Computed values

Ca2Ga4Pd3Zn in P-4m2 by r²SCAN -> avg. Bader charge (Ca) 1.44 e, avg. Bader charge (Pd) -1.03 e, avg. Bader charge (Zn) -0.13 e, avg. Bader charge (Ga) 0.08 e
MgSe2 in P63/mmc by r²SCAN+rVV10 -> avg. Bader charge (Mg) 1.67 e, avg. Bader charge (Se) -0.83 e
PdPt2Sr2 in Immm by r²SCAN -> avg. Bader charge (Sr) 1.37 e, avg. Bader charge (Pd) -0.60 e, avg. Bader charge (Pt) -1.07 e
Cu3LaTe3 in R-3 by r²SCAN+rVV10 -> avg. Bader charge (La) 1.63 e, avg. Bader charge (Cu) 0.21 e, avg. Bader charge (Te) -0.75 e
AgInLa2Ru in P21/m by r²SCAN -> avg. Bader charge (La) 1.25 e, avg. Bader charge (Ru) -1.30 e, avg. Bader charge (Ag) -1.03 e, avg. Bader charge (In) -0.18 e
Ca2IrO5Sr in Immm by r²SCAN -> avg. Bader charge (Sr) 1.62 e, avg. Bader charge (Ca) 1.55 e, avg. Bader charge (Ir) 1.73 e, avg. Bader charge (O) -1.29 e
La4NiSn2 in P21/m by r²SCAN -> avg. Bader charge (La) 1.17 e, avg. Bader charge (Ni) -1.22 e, avg. Bader charge (Sn) -1.72 e
Sr2Ni5Sn4 in C2/m by r²SCAN -> avg. Bader charge (Sr) 1.37 e, avg. Bader charge (Ni) -0.38 e, avg. Bader charge (Sn) -0.21 e
Cs2GeO4Pb in Pmmn by r²SCAN -> avg. Bader charge (Cs) 0.83 e, avg. Bader charge (Pb) 1.32 e, avg. Bader charge (Ge) 2.38 e, avg. Bader charge (O) -1.34 e
YZn2Si2 in I4/mmm by r²SCAN -> avg. Bader charge (Y) 1.63 e, avg. Bader charge (Zn) 0.07 e, avg. Bader charge (Si) -0.88 e
Br4I2OsRb2 in Fmmm by r²SCAN+rVV10 -> avg. Bader charge (Rb) 0.85 e, avg. Bader charge (Os) 0.98 e, avg. Bader charge (I) -0.38 e, avg. Bader charge (Br) -0.48 e
BiIn4SnS8 in R3m by r²SCAN+rVV10 -> avg. Bader charge (Bi) 1.39 e, avg. Bader charge (In) 1.33 e, avg. Bader charge (Sn) 1.05 e, avg. Bader charge (S) -0.97 e
Au6Zn5Zr in Cmmm by r²SCAN -> avg. Bader charge (Zr) 1.78 e, avg. Bader charge (Au) -0.77 e, avg. Bader charge (Zn) 0.57 e
Rb2NaNpS4 in P2/m by r²SCAN+rVV10 -> avg. Bader charge (Rb) 0.80 e, avg. Bader charge (Na) 0.86 e, avg. Bader charge (Np) 2.05 e, avg. Bader charge (S) -1.13 e
AgBaFTe in P4/nmm by r²SCAN+rVV10 -> avg. Bader charge (Ag) 0.12 e, avg. Bader charge (Ba) 1.57 e, avg. Bader charge (Te) -0.83 e, avg. Bader charge (F) -0.86 e
Sr2YCo2GaO7 in Ima2 by r²SCAN+U -> avg. Bader charge (Sr) 1.60 e, avg. Bader charge (Y) 2.22 e, avg. Bader charge (Co) 1.28 e, avg. Bader charge (Ga) 1.86 e, avg. Bader charge (O) -1.41 e
LaMg9Ni3 in C2/m by r²SCAN -> avg. Bader charge (La) 1.02 e, avg. Bader charge (Mg) 1.12 e, avg. Bader charge (Ni) -3.71 e
Ba2NpO2(PO4)2 in C2/m by r²SCAN+U -> avg. Bader charge (Ba) 1.71 e, avg. Bader charge (Np) 2.92 e, avg. Bader charge (P) 3.86 e, avg. Bader charge (O) -1.41 e
Cl6InRbZn2 in C2/c by r²SCAN+rVV10 -> avg. Bader charge (Rb) 0.87 e, avg. Bader charge (Zn) 1.17 e, avg. Bader charge (In) 0.76 e, avg. Bader charge (Cl) -0.66 e
Sc8RhSn2 in Immm by r²SCAN -> avg. Bader charge (Sc) 1.12 e, avg. Bader charge (Rh) -3.64 e, avg. Bader charge (Sn) -2.66 e
Ir3La8 in R-3 by r²SCAN -> avg. Bader charge (La) 0.90 e, avg. Bader charge (Ir) -2.41 e
C22H36CdN6O10S4 in P-1 by r²SCAN+rVV10 -> avg. Bader charge (N) -0.55 e, avg. Bader charge (H) 0.07 e, avg. Bader charge (Cd) 1.13 e, avg. Bader charge (C) 0.35 e, avg. Bader charge (O) -0.80 e, avg. Bader charge (S) -0.03 e
ClIn4KS5 in P21/m by r²SCAN -> avg. Bader charge (K) 0.85 e, avg. Bader charge (In) 1.22 e, avg. Bader charge (S) -1.00 e, avg. Bader charge (Cl) -0.74 e
Co3NiZr4 in Pmm2 by r²SCAN -> avg. Bader charge (Zr) 1.37 e, avg. Bader charge (Co) -1.38 e, avg. Bader charge (Ni) -1.35 e
Ba8N8Ru3 in C2/m by r²SCAN -> avg. Bader charge (Ba) 1.31 e, avg. Bader charge (Ru) 0.36 e, avg. Bader charge (N) -1.44 e
Al2SnTi3 in Cmmm by r²SCAN -> avg. Bader charge (Ti) 0.80 e, avg. Bader charge (Al) -0.42 e, avg. Bader charge (Sn) -1.56 e
Ca3Ge3Ir in Cmcm by r²SCAN -> avg. Bader charge (Ca) 1.36 e, avg. Bader charge (Ir) -1.32 e, avg. Bader charge (Ge) -0.92 e
AlO6VW in P-31c by r²SCAN+U -> avg. Bader charge (Al) 2.59 e, avg. Bader charge (V) 2.05 e, avg. Bader charge (W) 3.22 e, avg. Bader charge (O) -1.31 e
CoO6RhY2 in P21/c by r²SCAN+U -> avg. Bader charge (Y) 2.24 e, avg. Bader charge (Co) 1.49 e, avg. Bader charge (Rh) 1.31 e, avg. Bader charge (O) -1.21 e
CuMn2O4 (copper manganite) in Imma by r²SCAN+U -> avg. Bader charge (Cu) 0.87 e, avg. Bader charge (Mn) 1.87 e, avg. Bader charge (O) -1.16 e
F58P6Pb3Xe11 in C2/m by r²SCAN+rVV10 -> avg. Bader charge (Pb) 1.74 e, avg. Bader charge (P) 3.99 e, avg. Bader charge (Xe) 1.28 e, avg. Bader charge (F) -0.75 e
C24H30S2Se4 in P-1 by r²SCAN+rVV10 -> avg. Bader charge (C) -0.06 e, avg. Bader charge (H) 0.01 e, avg. Bader charge (Se) 0.18 e, avg. Bader charge (S) 0.22 e